Simulation summary

Compound	Space group	Case	Functional	Remark	Conduction-band effective mass [m0]	measured
LaLuO3	Pnma	-	DFT-PBEsol	-	1.88	-
W2S3Te	Pmn21	-	r2SCAN+D3(BJ)	doubtful	0.49	-
trigonal ZrSi7C8	P3m1	-	GFN1-xTB (tight binding)	-	4.38	-
monoclinic ordered Mg0.375Cd0.375Zn0.25S	C2/m	-	DFT-r2SCAN	doubtful	0.29	-
AlB3N2P2	P-6m2	-	rev-vdW-DF2	-	0.33	-
trigonal Sc2Ge2Se5	P-3m1	-	DFT (LDA)	-	0.23	-
Sc2O2Se	I-4m2	-	DFT-PBE	-	0.27	-
CdZnTe2	Cm	-	optB88-vdW	-	0.07	-
CO2	P6222	at 12 GPa	DFT (LDA)	-	0.76	-
tetragonal La2ScAlO6	P4/mmm	at 2 GPa	DFT-PBE	-	0.64	-
Sn4S7Se	R3m	-	DFT-PBE	-	0.43	-
MgHgCd3S5	R3m	-	DFT-PBEsol	-	0.10	-
ZnSiN2	P3m1	-	WC	-	0.23	-
trigonal ordered Ga0.75Al0.25Te0.125Se0.875	P3m1	+0.5% biaxial strain parallel to (10-10)	r2SCAN+D3(BJ)	doubtful	0.48	-
rhombohedral Ba3WO6	R-3	-	rSCAN	-	0.99	-
orthorhombic YInAl2N4	Pmmm	-	AM05	doubtful	0.30	-
rhombohedral Pb2Zn3S4Se	R3m	-	DFT-PBEsol	-	0.84	-
rhombohedral Mg6ZnS7	R-3m	-	DFT-PBE	-	0.41	-
tetragonal K2SrH2Br2	P4/mmm	same cell size and shape as K2CaH2Br2	PBE+D3(BJ)	-	0.73	-
orthorhombic KCO2	Pbam	+4.5% shear deformation between [010] and [001]	revPBE	-	1.72	-
trigonal SnSSe	P3m1	-	PBE+D3(BJ)	-	0.31	-
orthorhombic HfGeSi2O8	Pmm2	-	r2SCAN+rVV10	-	0.43	-
orthorhombic HfWO5	Pmn2_1	+2% biaxial strain parallel to (100)	DFT-r2SCAN	-	0.86	-
hexagonal ordered LaI1.5Br1.5	P-6	-3% (11-20) biaxial strain, out-of-plane dimension fixed	DFT-PBEsol	-	1.14	-
InAl6PAs6	Imm2	-	DFT-PBE	doubtful	0.27	-
NaFeO2	P41212	-	DFT-PBEsol	-	3.27	-
orthorhombic AgAuO	Cmme	-	DFT-PBE	-	0.43	-
orthorhombic W2MoO9	Cmmm	-1.5% biaxial strain parallel to (010)	DFT-PBEsol	doubtful: the gap is so narrow that the bands may be inverted	0.22	-
triclinic ordered Sn0.5Ge0.5Se0.5S1.5	P1	-	DFT-PBE	-	0.31	-
fluorite CdF2	Fm-3m	-4.5% uniaxial strain along [110]	vdW-DF-C09	-	0.36	unstrained CdF2 (Fm-3m): electron mass 0.4 m_e
trigonal InGaAl4N6	P3m1	+2.4% (11-20) biaxial strain, out-of-plane dimension fixed	DFT-PBEsol	-	0.25	-
rhombohedral ordered ZnIn0.5Al1.5O4	R-3m	-	DFT-PBE	-	0.31	-